Simulation summary

crystal & space group & theory & result \\
\hline
Hf$_{3}$NiRh$_{2}$Ga$_{3}$ & P-62m, hexagonal & r²SCAN & interband part of Im ε(ω) at a photon energy of 3 eV 18; interband part of Im ε(ω) at a photon energy of 5 eV 13 \\
Ag$_{2}$SnBi & Pbcm, orthorhombic & r2SCAN+rVV10 & interband part of Im ε(ω) at a photon energy of 3 eV 6.6; interband part of Im ε(ω) at a photon energy of 5 eV 4.3 \\
Pd6Cu2Sb & C2/m & r²SCAN & interband part of Im ε(ω) at a photon energy of 0.5 eV 115; interband part of Im ε(ω) at a photon energy of 0.75 eV 57; interband part of Im ε(ω) at a photon energy of 1 eV 37; interband part of Im ε(ω) at a photon energy of 1.25 eV 33; interband part of Im ε(ω) at a photon energy of 1.5 eV 25; interband part of Im ε(ω) at a photon energy of 2 eV 15 \\
Ru2NbSn & I4/mmm & r²SCAN & interband part of Im ε(ω) at a photon energy of 0.5 eV 23; interband part of Im ε(ω) at a photon energy of 0.75 eV 17; interband part of Im ε(ω) at a photon energy of 1 eV 15; interband part of Im ε(ω) at a photon energy of 1.25 eV 6.6; interband part of Im ε(ω) at a photon energy of 1.5 eV 8.3; interband part of Im ε(ω) at a photon energy of 2 eV 19 \\